r²SCAN predicts that monoclinic ZrO2 (space group P21/c) has a bulk elastic modulus of 189 GPa. In experiments on it, the bulk modulus is 210 GPa (ZrO2 type, 7-coordinated).
GGA-PBEsol predicts that CoNi2Rh2IrPt4 (space group P4mm) has a bulk elastic modulus of 275 GPa.
r²SCAN gives tetragonal YAg₈Al₄ (space group I4/mmm, #139) a bulk elastic modulus of 101 GPa.
r²SCAN gives orthorhombic Ti₃NbGaGe₇ (space group Imm2, #44) a bulk elastic modulus of 123 GPa.
r²SCAN predicts that Sc17TaMo2TcO36 (space group P1) has a bulk elastic modulus of 183 GPa.
r²SCAN gives rhombohedral Cu₇O₄ (space group R-3m, #166) a bulk elastic modulus of 78 GPa.
GGA-PBEsol predicts that TiW2C3 (space group P63/mmc) has a bulk elastic modulus of 361 GPa.
r²SCAN gives hexagonal CaPd₃ (space group P6₃/mmc, #194) a bulk elastic modulus of 105 GPa.